Computed values

r²SCAN gives BeCrNd3S7 (P63) a S c-axis RMS displacement at 298 K of 0.087 angstrom and a u_rms of S perpendicular to c at 298 K of 0.090 angstrom.

r²SCAN gives Lu6O12Ru (R-3) a Lu c-axis RMS displacement at 298 K of 0.065 angstrom, a u_rms of Lu perpendicular to c at 298 K of 0.068 angstrom, a Ru c-axis RMS displacement at 298 K of 0.057 angstrom, a u_rms of Ru perpendicular to c at 298 K of 0.055 angstrom, an O c-axis RMS displacement at 298 K of 0.076 angstrom and a u_rms of O perpendicular to c at 298 K of 0.081 angstrom.

r²SCAN+U gives inverse spinel CuFe2O4 (Imma) a root mean square displacement (RMSD) of O along the crystallographic a axis at 298 K of 0.072 angstrom, an RMS atomic displacement (O, b axis, 298 K) of 0.073 angstrom and an O c-axis RMS displacement at 298 K of 0.082 angstrom.

r²SCAN+rVV10 gives HfSeTe (C2/m) a root mean square displacement (RMSD) of Hf along the crystallographic a axis at 298 K of 0.115 angstrom, an RMS atomic displacement (Hf, b axis, 298 K) of 0.086 angstrom, a Hf c-axis RMS displacement at 298 K of 0.089 angstrom, a root mean square displacement (RMSD) of Te along the crystallographic a axis at 298 K of 0.101 angstrom, an RMS atomic displacement (Te, b axis, 298 K) of 0.090 angstrom and a Te c-axis RMS displacement at 298 K of 0.095 angstrom.

r²SCAN gives stillwellite-type AsBBaO5 a Ba c-axis RMS displacement at 298 K of 0.081 angstrom, a u_rms of Ba perpendicular to c at 298 K of 0.095 angstrom, a B c-axis RMS displacement at 298 K of 0.071 angstrom, a u_rms of B perpendicular to c at 298 K of 0.086 angstrom, an As c-axis RMS displacement at 298 K of 0.069 angstrom and a u_rms of As perpendicular to c at 298 K of 0.085 angstrom.

r²SCAN predicts that ZnRuTeO6 (P42nm) has a Zn c-axis RMS displacement at 298 K of 0.060 angstrom, a u_rms of Zn perpendicular to c at 298 K of 0.075 angstrom, a Ru c-axis RMS displacement at 298 K of 0.046 angstrom, a u_rms of Ru perpendicular to c at 298 K of 0.051 angstrom, a Te c-axis RMS displacement at 298 K of 0.047 angstrom and a u_rms of Te perpendicular to c at 298 K of 0.051 angstrom.

r²SCAN+U predicts that SrMn(SO4)2 (R-3) has a Sr c-axis RMS displacement at 298 K of 0.112 angstrom, a u_rms of Sr perpendicular to c at 298 K of 0.104 angstrom, a Mn c-axis RMS displacement at 298 K of 0.096 angstrom, a u_rms of Mn perpendicular to c at 298 K of 0.092 angstrom, a S c-axis RMS displacement at 298 K of 0.087 angstrom and a u_rms of S perpendicular to c at 298 K of 0.078 angstrom.

r²SCAN+U predicts that Ba2Fe3O8 (P-1) has a root mean square displacement (RMSD) of Ba along the crystallographic a axis at 298 K of 0.093 angstrom, an RMS atomic displacement (Ba, b axis, 298 K) of 0.088 angstrom, a Ba c-axis RMS displacement at 298 K of 0.099 angstrom, a root mean square displacement (RMSD) of Fe along the crystallographic a axis at 298 K of 0.078 angstrom, an RMS atomic displacement (Fe, b axis, 298 K) of 0.081 angstrom and a Fe c-axis RMS displacement at 298 K of 0.080 angstrom.